First-principles data

Compound, Space group, Method, Valence-band spin splitting Δ_v [meV], Valence-band spin-splitting coefficient α [eV Å], Spin splitting of the conduction band [meV], Conduction-band spin-splitting constant α [eV Å]
AlTaO4, Pbcn, r2SCAN + SOC, 0.00, 0.00, 0.00, 0.00